DFT results

Q: What does r²SCAN give for the (100) surface of Zr3Ir in I-42m, tetragonal (slab thickness = 13.3 Å)?
A: The average DOS within approximately ±0.2 eV of the Fermi level is 1.159 states/eV per atom.

Task: estimate the v2-sregTM result for Ta2NiS4 in P-3m1, trigonal.
Answer: average DOS within approximately ±0.2 eV of the Fermi level 0.415 states/eV per atom, spin polarisation near the Fermi level -9.17 % and max. atomic spin moment ms 0.872 μB

Task: estimate the HSE03 result for the (10-10) surface of Mg2FeGa3 in P63/mmc (9.0 Å film).
Answer: average DOS within approximately ±0.2 eV of the Fermi level 0.243 states/eV per atom, spin polarisation near the Fermi level 18.61 % and max. atomic spin moment ms 2.863 μB

Q: What does WC give for the (110) surface of MnCo3Al4 in P4/mmm, tetragonal (slab thickness = 6.0 Å)?
A: The average DOS within approximately ±0.2 eV of the Fermi level is 0.751 states/eV per atom, the spin polarisation near the Fermi level is -15.22 % and the max. atomic spin moment ms is 3.197 μB.

Task: estimate the PBEsol result for the (001) surface of BaIr4Ge6 in I-42m, tetragonal (slab thickness = 4.5 Å).
Answer: average DOS within approximately ±0.2 eV of the Fermi level 0.566 states/eV per atom

Task: estimate the r²SCAN result for the (100) surface of Mg7Sn in I4/mmm, tetragonal (slab thickness = 11.2 Å) (remark: doubtful).
Answer: average DOS within approximately ±0.2 eV of the Fermi level 0.445 states/eV per atom

Q: What does BEEF-vdW give for the (101) surface of ScTi2Ga4 in I4/mmm, tetragonal (slab thickness = 16.6 Å)?
A: The average DOS within approximately ±0.2 eV of the Fermi level is 0.925 states/eV per atom.

Q: What does PBEsol give for MgPd8 in I4/mmm, tetragonal?
A: The average DOS within approximately ±0.2 eV of the Fermi level is 1.213 states/eV per atom.

Q: What does r²SCAN give for the (10-10) surface of Cu3Al in P63/mmc (8.9 Å film)?
A: The average DOS within approximately ±0.2 eV of the Fermi level is 0.287 states/eV per atom.

Q: What does MS-B86bl give for the (110) surface of ScAu2Al in Fm-3m (9.2 Å film)?
A: The average DOS within approximately ±0.2 eV of the Fermi level is 0.462 states/eV per atom.

Task: estimate the LDA result for ZrNi2Cu in I4/mmm, tetragonal.
Answer: average DOS within approximately ±0.2 eV of the Fermi level 0.428 states/eV per atom and ⟨vF⟩ 4.318 10⁵ m/s

Task: estimate the rev-vdW-DF2 result for the (110) surface of Cu4Si in I4/m (4.0 Å film).
Answer: average DOS within approximately ±0.2 eV of the Fermi level 0.500 states/eV per atom